Computed values

## K2Ag2GeS4 [Fddd, no. 70], (001) facet, 15.5 Å slab
DFT-r2SCAN results
surface energy: 0.2 J/m2

## YRhZn [P-62m, no. 189]
MACE-MPA-0 (machine-learned potential) results
formation energy: -0.7 eV/atom